DFT results

Crystal; Functional; Remark; Φ_Bn [eV]; Φ_Bp [eV]
Fe (100) on top of Cu2ZnGeSe4 (001); r²SCAN+rVV10 with HSE06 band edges; this method failed a lab check: a barrier's change between two metals on one substrate; 0.361; 0.435
TiAl3 (112) on top of LiNbO3 (11-20); r²SCAN+rVV10 with HSE06 band edges; this method failed a lab check: a barrier's change between two metals on one substrate; 0.731; 4.30